Calculated properties

| Crystal | Symmetry | System | Theory | Remark | Result | expt. |
|---|---|---|---|---|---|---|
| trigonal Mo2Zr4BN | P-3m1, trigonal | - | DFT-PBE | - | E_f -0.3 eV atom⁻¹ | - |
| tetragonal titanium nickel silicide TiNiSi2 | P4/mmm, tetragonal | - | DFT-PBE | - | D(E) averaged from about 0.2 eV below to about 0.2 eV above E_F 0.491 states/eV per atom; average electron speed at the Fermi level 4.170 10⁵ m/s | - |
| rhombohedral Al3Ga4PAs6 | R3m, rhombohedral | - | DFT-PBEsol | - | volume 22 Å³/atom | - |
| orthorhombic tungsten molybdenum selenide W3MoSe8 | Imm2, orthorhombic | (001) biaxial strain, ε_∥ = +1%, ε_⊥ = 0 | GFN1-xTB (tight binding) | doubtful | average electron effective mass 0.82 m_e | - |
| orthorhombic SrTiO3 (STO) | Amm2, orthorhombic | - | MACE-MPA-0 (machine-learned potential) | - | E_f -3.3 eV atom⁻¹ | SrTiO3 (Pm-3m): formation enthalpy -1672.4 kJ/mol (298 K) |
| triclinic Mn3Na2Ge5O14 | P-1, triclinic | - | PBE+U | - | cell length a 6.127 angstrom; b 7.124 angstrom; lattice parameter c 7.909 angstrom | - |
| cubic Mo2Co intermetallic | Fm-3m, cubic | - | WC | not the ground state; doubtful | maximum spin magnetic moment on a single atom 0.000 Bohr magnetons | - |
| monoclinic niobium molybdenum nitride NbMoN2 | Cm, monoclinic | (001) plane strained biaxially by +2% | DFT-PBEsol | - | volume 10 Å³/atom | - |
| cubic Co3Fe intermetallic | Pm-3m, cubic | at the lattice parameters of Pt3Fe | DFT-PBEsol | - | D(E) averaged from about 0.2 eV below to about 0.2 eV above E_F 1.380 states/eV per atom; average electron speed at the Fermi level 2.734 10⁵ m/s; spin polarisation near the Fermi level -76.43 %; maximum spin magnetic moment on a single atom 2.899 Bohr magnetons | - |
| tetragonal tantalum chromium nitride TaCrN2 | P4/mmm, tetragonal | - | DFT (LDA) | - | D(E) averaged from about 0.2 eV below to about 0.2 eV above E_F 0.431 states/eV per atom; average electron speed at the Fermi level 6.361 10⁵ m/s; spin polarisation near the Fermi level -6.72 %; maximum spin magnetic moment on a single atom 2.082 Bohr magnetons | - |
| LaB2 | P6/mmm | -1.5% biaxial strain in the (11-20) plane | DFT-PBEsol | - | cell length a 3.265 angstrom; lattice parameter c 4.196 angstrom; density 6.800 g/cc; mean distance to the closest neighbouring atom 2.178 angstrom; distance from boron to the closest atom in its first coordination shell 1.858 angstrom; distance from B to its farthest first-shell neighbor 1.915 angstrom | - |
| orthorhombic Ru3Ti intermetallic | Immm, orthorhombic | - | DFT-PBE | - | density 10.17 g/cc; mean distance to the closest neighbouring atom 2.551 angstrom; cell length a 3.000 angstrom; b 4.367 angstrom; lattice parameter c 8.750 angstrom; average distance from the Ti site to its 14 nearest neighbors 2.822 angstrom | - |
| orthorhombic Mn3C (trimanganese carbide) | Cmcm, orthorhombic | pressurized to 6 GPa | DFT-PBE | doubtful | D(E) averaged from about 0.2 eV below to about 0.2 eV above E_F 1.101 states/eV per atom | - |
| tetragonal silver scandium selenide AgScSe2 | P4/mmm, tetragonal | - | DFT (LDA) | - | D(E) averaged from about 0.2 eV below to about 0.2 eV above E_F 0.341 states/eV per atom | - |
| tetragonal barium antimonide Ba2Sb | I4/mmm, tetragonal | under +1.8% shear between [110] and [001] | DFT-PBEsol | - | D(E) averaged from about 0.2 eV below to about 0.2 eV above E_F 0.611 states/eV per atom | - |
| monoclinic SnSi5C2Ge4 | Cm, monoclinic | uniaxially strained by +1.6% along [100] | DFT-PBE | - | distance from C to its farthest first-shell neighbor 2.269 angstrom; avg. transverse strain ε_T -0.409 % | - |
| monoclinic AgCuIn intermetallic | Cm, monoclinic | - | rev-vdW-DF2 | doubtful: it includes the strain energy of another functional's geometry | E_f 0.0 eV atom⁻¹ | - |
| GeSiC2 | P-4m2 | -1.5% biaxial strain in the (001) plane | DFT-PBE | without LO-TO splitting | highest optical phonon frequency at Γ 786 cm^-1 | - |
| tetragonal rubidium copper scandium nitride RbCuScN2 | P-4m2, tetragonal | uniaxially strained by +3% along [100] | DFT-PBEsol | - | magnetic moment 0.0 Bohr magnetons per atom | - |
| tetragonal LiMnAsO4 (lithium manganese arsenate) | I-4, tetragonal | uniaxially strained by +0.8% along [001] | DFT-PBE | - | average electron effective mass 0.46 m_e | - |
| tetragonal magnesium lead oxide MgPbO2 | P4/nmm, tetragonal | +1.6% axial strain along [001] at fixed cross-section | DFT-PBEsol | - | mean distance to the closest neighbouring atom 2.155 angstrom; distance from magnesium to the closest atom in its first coordination shell 1.991 angstrom; distance from Mg to its farthest first-shell neighbor 1.991 angstrom | - |
| monoclinic AlGa2BP4 | Cm, monoclinic | - | MACE-MPA-0 (machine-learned potential) | - | volume 18 Å³/atom | - |
| rhombohedral scandium aluminum nitride Sc3AlN4 | R-3m, rhombohedral | uniaxially strained by +2% along [11-20] | PET-OMAD-S (machine-learned potential) | - | volume 11 Å³/atom | - |
| Ag6GaBi | Pmm2 | -0.75% biaxial strain in the (001) plane | DFT-PBE | - | volume 20 Å³/atom | - |